DFT results

Compound, Space group, Case, Method, Remark, Result
RhPt(110), P4/mmm, slab thickness = 7.7 Å, DFT (PBE), doubtful: it includes the strain energy of another functional's geometry, surface energy γ 2.09 J m-2
karrooite (magnesium dititanate), Cmcm, "(001) face, slab thickness = 9.9 Å", DFT-LDA, -, E_vac − E_CBM 4.12 eV